Cu5 O10 P2 (P-1, triclinic), (1 1 1) slab; r²SCAN+U+rVV10; E_surf 0.8 J/m^2
B3 Hf1 Ta1 (Cmcm, orthorhombic), (1 3 1) slab; BEEF-vdW, on RPBE's structures; adsorption energy ΔE_H calculated with the BEEF-vdW functional -0.80 eV
Bi2 Mg1 O6 Ti1 (R3, rhombohedral); r²SCAN+rVV10; compression modulus 109 GPa
orthorhombic PdSe2 (Pbca); DFT-r2SCAN; density 6.34 g/cc; formation energy ΔE_cp relative to the most competing phases -41 meV atom⁻¹; crystal binding energy relative to isolated atoms 3.38 eV atom⁻¹; vs measured: density 6.77 g/cm³ (distorted pyrite-type orthorhombic)